Calculated properties

Within HSE06-D3(BJ)//r²SCAN+rVV10, the reaction Y* + GaCl3(g) → [1 Ga in Y's place]* + YCl3(g) at a top Y atom (originally bonded to 5 O) on clean Y2O3(111) surface of the bixbyite phase (simulation cell with a 1.94 nm² cross-section parallel to the surface) (remark: not checked against measurements) is found to have a reaction energy for the conversion step of 1.84 eV.